At the r²SCAN level, In4Ge2O8(OH)F3 [Pc] shows an average volume per atom of 12.5 A^3/atom.

According to r2SCAN+rVV10, CsCdP [P4/nmm] has a total magnetic moment per atom of 0.00 μB per atom.

At the r2SCAN+rVV10 level, Mg₃ZnTe₄ [Pmn2₁] shows an average volume per atom of 32.1 A^3/atom.

According to HSE, Mg₄ZnO₅ [Cmc2₁] has a calculated lowest direct bandgap of 4.54 eV, a ρ_calc of 3.41 g/cm³ and an E_compound − E_competing phases of 72 meV/atom.

At the r²SCAN level, Mg31NbC48 [Cm] shows a shear modulus μ of 69 GPa and a Young's modulus (Y) of 174 GPa.

According to r²SCAN, the Gd₂Tl (11-20) surface [P6₃/mmc] has a specific surface energy of 0.90 J m-2.

According to r2SCAN+rVV10, Bi₈FeSb₃S₁₆Br₄ [P-1] has a maximum magnetic moment on an individual atom of 3.75 μB, a magnetization of 0.00 T and a ferromagnetic stabilization energy relative to the lowest competing magnetic order of -6 meV per magnetic atom.

According to the study of a defect in HSE06 (with r2SCAN+rVV10's lattice and size correction), Co at an interstitial site (Coᵢ) in PdSeO₃ [C2/m] has a HSE06 donor charge transition level below the conduction band minimum of 0.70 eV and a HSE06 depth of the defect's deepest level from the nearer band edge of 0.92 eV.